{"formula": "gas-phase dissociation α-terpinene⁺ → C10H15⁺ (SMILES C[C](C)C1=CC=C(C)CC1) + H", "case": "parent molecule: 1-isopropyl-4-methyl-1,3-cyclohexadiene", "xc": "ωB97M-V//ωB97X-D3(BJ)", "remark": "not checked against measurements", "ΔE_diss(0 K) [eV]": 2.10}
{"formula": "gas-phase dissociation SnH(OMe)2⁻ → SnH(OMe)⁻ + OCH3", "xc": "ωB97M-V//ωB97X-D3(BJ)", "remark": "not checked against measurements", "ΔE_diss(0 K) [eV]": 3.41}
{"formula": "dissociation of gaseous SiCl2(OSiH3)⁺ into SiCl(OSiH3) and Cl⁺", "xc": "ωB97M-V//ωB97X-D3(BJ)", "remark": "not checked against measurements", "ΔE_diss(0 K) [eV]": 8.44}
{"formula": "gas-phase dissociation GaCl2(OSiMe3)⁻ → GaCl(OSiMe3) + Cl⁻", "xc": "ωB97M-V//ωB97X-D3(BJ)", "remark": "not checked against measurements", "ΔE_diss(0 K) [eV]": 2.31}
{"formula": "gas-phase fragmentation of the LaCl3(NH3)⁻ anion to Cl⁻ and neutral LaCl2(NH3)", "xc": "ωB97M-V//ωB97X-D3(BJ)", "remark": "not checked against measurements", "ΔE_diss(0 K) [eV]": 2.71}
{"formula": "the gas-phase dissociation YH2(NH2)⁻ → YH(NH2) + H⁻", "xc": "ωB97M-V//ωB97X-D3(BJ)", "remark": "not checked against measurements", "ΔE_diss(0 K) [eV]": 2.85}
{"formula": "loss of O⁻ from the loosely bound HCOCl⁻ complex to give CHCl in the gas phase", "xc": "ωB97M-V//ωB97X-D3(BJ)", "remark": "not checked against measurements; a ground state's spin is unsure", "ΔE_diss(0 K) [eV]": 6.92}
{"formula": "gas-phase dissociation GeHMeCl⁻ → GeHMe + Cl⁻", "xc": "ωB97M-V//ωB97X-D3(BJ)", "remark": "not checked against measurements", "ΔE_diss(0 K) [eV]": 1.62}
{"formula": "the gas-phase dissociation V(OiPr)3⁺ → V(OiPr)2 + OiPr⁺ (rearranged)", "xc": "ωB97M-V//ωB97X-D3(BJ)", "remark": "not checked against measurements", "ΔE_diss(0 K) [eV]": 2.60}
{"formula": "gas-phase dissociation Si(iPr)Cl3⁻ → SiCl3⁻ + iPr", "xc": "ωB97M-V//ωB97X-D3(BJ)", "remark": "not checked against measurements", "ΔE_diss(0 K) [eV]": 1.01}
{"formula": "gas-phase fragmentation of the SiClBrI2⁻ anion to I⁻ and neutral SiClBrI", "xc": "ωB97M-V//ωB97X-D3(BJ)", "remark": "not checked against measurements", "ΔE_diss(0 K) [eV]": 1.58}
{"formula": "the gas-phase dissociation MoCl4(NEtMe)⁺ → MoCl4⁺ + NEtMe", "xc": "ωB97M-V//ωB97X-D3(BJ)", "remark": "not checked against measurements; the ion is at best metastable", "ΔE_diss(0 K) [eV]": 2.18}
{"formula": "gas-phase dissociation Sn(O)Me⁻ → SnMe + O⁻", "xc": "ωB97M-V//ωB97X-D3(BJ)", "remark": "not checked against measurements", "ΔE_diss(0 K) [eV]": 4.37}
{"formula": "gas-phase fragmentation of the MgI(NH2)⁻ anion to I⁻ and neutral Mg(NH2)", "xc": "ωB97M-V//ωB97X-D3(BJ)", "remark": "not checked against measurements", "ΔE_diss(0 K) [eV]": 1.26}
{"formula": "the gas-phase dissociation RuMe3⁻ → RuMe2⁻ + CH3", "xc": "ωB97M-V//ωB97X-D3(BJ)", "remark": "not checked against measurements; a ground state's spin is unsure", "ΔE_diss(0 K) [eV]": 2.25}
{"formula": "the gas-phase dissociation SiMe(OEt)⁺ → Si(OEt)⁺ + CH3", "xc": "ωB97M-V//ωB97X-D3(BJ)", "remark": "not checked against measurements", "ΔE_diss(0 K) [eV]": 1.30}
{"formula": "gas-phase dissociation Ge(NMe2)⁺ → Ge + NMe2⁺", "xc": "ωB97M-V//ωB97X-D3(BJ)", "remark": "not checked against measurements; an atom's spin-orbit lowering may be too small; a ground state's spin is unsure; the ion is taken intact, though it has a lower isomer", "ΔE_diss(0 K) [eV]": 5.56}
{"formula": "the gas-phase dissociation RhBr(CO)3⁺ → RhBr(CO)2⁺ + CO", "xc": "ωB97M-V//ωB97X-D3(BJ)", "remark": "not checked against measurements", "ΔE_diss(0 K) [eV]": 1.52}
{"formula": "the gas-phase dissociation VCl3(SMe)⁺ → VCl2(SMe)⁺ (rearranged) + Cl", "xc": "ωB97M-V//ωB97X-D3(BJ)", "remark": "not checked against measurements", "ΔE_diss(0 K) [eV]": 2.88}
{"formula": "gas-phase fragmentation of the ReO2(OH)⁻ anion to O⁻ and neutral ReO(OH)", "xc": "ωB97M-V//ωB97X-D3(BJ)", "remark": "not checked against measurements", "ΔE_diss(0 K) [eV]": 7.16}
{"formula": "gas-phase OH elimination from ZrO(OH)⁻ yielding ZrO⁻", "xc": "ωB97M-V//ωB97X-D3(BJ)", "remark": "not checked against measurements", "ΔE_diss(0 K) [eV]": 5.20}
{"formula": "formation of rearranged CFBrCF⁺ from C2F3Br⁺ by F-atom loss in the gas phase", "case": "parent molecule: bromotrifluoroethylene", "xc": "ωB97M-V//ωB97X-D3(BJ)", "remark": "not checked against measurements; a ground state's spin is unsure", "ΔE_diss(0 K) [eV]": 5.48}
{"formula": "H loss from C2HF⁺ to give C2F⁺ in the gas phase", "case": "parent molecule: fluoroacetylene", "xc": "ωB97M-V//ωB97X-D3(BJ)", "remark": "not checked against measurements", "ΔE_diss(0 K) [eV]": 5.70}
{"formula": "the gas-phase dissociation SiCl3(NSi2H6)⁺ → SiCl2(NSi2H6)⁺ + Cl", "xc": "ωB97M-V//ωB97X-D3(BJ)", "remark": "not checked against measurements", "ΔE_diss(0 K) [eV]": 2.09}